When interstitial W (W(i)) diffusion in rutile SnO2 (space group P4_2/mnm, tetragonal) (+3 charge state, unpaired electrons: 1) is calculated with HSE06 (remark: r2SCAN's barrier changed by +0.36 eV from the smaller supercell to the larger, so it may not be converged in the cell's size; In r2SCAN, at the lowest form, a mostly filled level lies 0.40 eV above the host's conduction edge, so with that method's gap the defect may not hold this charge there), the migration energy in the (0 0 1) plane is 1.64 eV. We ran r²SCAN on interstitial Cl (Cl(i)) diffusion in zinc-blende InP (+1 charge state) (remark: not checked against measurements) and found that its three-dimensional diffusion barrier is 1.12 eV.